Computed values

Crystal; System; Theory; Remark; Result
Si(110) with a monolayer of H (one on each outermost Si atom); "etch step (*Si)(*SiH)Si(OH)2 + HF(g) → (*SiH)SiF(OH)2 + *SiH (HF breaking the Si-Si back bond; once the site has reacted with 1 H2O), periodic slab with a lateral area of 1.25 nm²"; transition-state theory on HSE06-D3(BJ)//r2SCAN+rVV10 with a ωB97M-V cluster correction; r2SCAN+rVV10 missed its lab check on barriers; "log10 of the forward rate per vacant site (s⁻¹) from the gas at a reactant partial pressure of 1 Torr and 25 °C -16.0; log10 of the forward rate per vacant site (s⁻¹) from the gas at a reactant partial pressure of 1 Torr and 250 °C -7.8; log10 of the forward rate per vacant site (s⁻¹) from the gas at a reactant partial pressure of 1 Torr and 600 °C -3.3; log10 of the rate constant in s⁻¹ for reaction from the adsorbed state at 25 °C -13.5; log10 of the rate constant in s⁻¹ for reaction from the adsorbed state at 250 °C -2.1; log10 of the rate constant in s⁻¹ for reaction from the adsorbed state at 600 °C 4.0"
clean AlAs(001) in its c(4×4)-β reconstruction; reaction H2S(g) → SH* + H* (dissociative adsorption) at the two atoms of one dimer (bare As and bare As), centrally placed dimer of its block, 1.28 nm² slab cell; transition-state theory on r2SCAN+rVV10; this method missed its lab check on barriers; "log10 of the gas-surface reaction rate per available site (s⁻¹) at a reactant partial pressure of 1 Torr and 400 °C -5.5; log10 of the gas-surface reaction rate per available site (s⁻¹) at a reactant partial pressure of 1 Torr and 550 °C -3.9; log10 of the gas-surface reaction rate per available site (s⁻¹) at a reactant partial pressure of 1 Torr and 700 °C -2.8; log10 of the rate constant (s⁻¹) for reaction from the adsorbed state at 400 °C 1.5"